DFT results

Calculations on an O atom (neighbours Ga at 1.87 Å (which has 4 O), Zn at 2.01 Å (4 O), In at 2.14 Å (5 O), In at 2.43 Å (5 O)) in low-density non-crystalline InGaZnO4 (mass density 5.53 g/cm³) (pristine, quenched model 4, 1 eV broadening, energies calibrated against the measured ZnO peak) with LAK with a full core hole on r²SCAN geometries (remark: not checked against measurements; a learned potential made the glass) yield a X-ray absorption cross-section σ at O K-edge peak 1 of 3 of 1.00 Mb, an O K-edge absorption cross section at the 2nd of 3 peaks of 1.08 Mb and a σ_peak (O K-edge XAS, peak 3 of 3) of 0.62 Mb.
Calculations on the reaction MoOCl3(g) + SiH3N(CH3)2(g) → MoO(N(CH3)2)Cl2(g) + SiH3Cl(g) with PW6B95-D3(BJ)//ωB97X-D3(BJ) (remark: not checked against measurements) yield an enthalpic barrier at 298 K from infinitely separated reactants along the doublet reaction path of -28.7 kJ mol⁻¹.
Calculations on the (Fe_i–Zn_Si) defect complex in diamond cubic elemental silicon (total spin moment of 4 μB in the 0 charge state and 3 μB in the -1 charge state) with r2SCAN (remark: such barriers missed their lab check, and real ones can be far lower) yield a Marcus barrier for electron capture in charge state 0 of 0.16 eV and an activation barrier for capture of a hole at charge -1, Marcus model of 0.66 eV.
Calculations on MgZr2 intermetallic [R-3m] (r2SCAN lattice parameters and atomic positions) with LAK + Boltzmann transport with a constant mean free path (remark: not checked against measurements) yield a transverse orbital magnetoresistance Δρ/ρ at Bλ = 100 T nm (averaged over three axes) of 0.60 %, a transverse orbital magnetoresistance Δρ/ρ at Bλ = 1000 T nm (averaged over three axes) of 34 %, an orbital Δρ/ρ (B ∥ I, three-axis average, Bℓ = 100 T nm) of 0.50 % and an orbital Δρ/ρ (B ∥ I, three-axis average, Bℓ = 1000 T nm) of 23 %.
With r2SCAN, we obtain for diffusion of the N self-interstitial along the (11-22) twin boundary in WC-type TaN (remark: not checked against measurements) an E_seg relative to the same defect in bulk TaN (negative = bound) of -5.29 eV.
With ωB97X-D3(BJ), we obtain for gaseous TiCpH3⁺ (doublet, rearranged, cation of: (cyclopentadienyl)trihydridotitanium) a zero-point energy of 2.916 eV.
Calculations on an In atom (bonded to 5 O at 2.08 to 2.43 Å) in amorphous In-Ga-Zn oxide (In:Ga:Zn = 10:1:1) (defect-free, quenched sample 3) with r2SCAN (remark: such values missed their lab check, which had only other elements; a learned potential made the glass) yield a nuclear quadrupole interaction constant C_Q(¹¹⁵In) of -232 MHz and a η_Q of 0.50.
With B3LYP-D4/C-PCM with no outer waters, we obtain for aqueous-phase [Hf(C3H4O3)(OH)2(H2O)3] (pentagonal bipyramidal, singlet, ligand bound by 1 alcohol O and 1 carboxyl O; ligand, in any protonation state: L-lactate) a d(O–H) of the most positively charged hydrogen of 0.971 Å, a zero-point energy of 446.5 kJ mol⁻¹ and a CN of Hf of 7.